r2SCAN molecular dynamics predicts that the recoil ejection of Mg from the surface of MgO(100) with 2 Cl substituted for each O at 5.7 per nm², from the bare surface (kick along the outward normal to the Mg atom, which has 6 Mg-Cl bonds to the surface and lies 1.42 Å below the highest atom, 1.41 nm² cell at 0 K, one trajectory after a recoil of 11.52 eV) has an upward displacement of the Mg atom at 44.86 fs of 3.55 Å, an upward displacement of the Mg atom at 55.12 fs of 4.09 Å, an upward displacement of the Mg atom at 64.77 fs of 4.53 Å, an upward displacement of the Mg atom at 77.98 fs of 5.06 Å, an upward displacement of the Mg atom at 93.4 fs of 5.58 Å and an upward displacement of the Mg atom at 107.96 fs of 6.02 Å.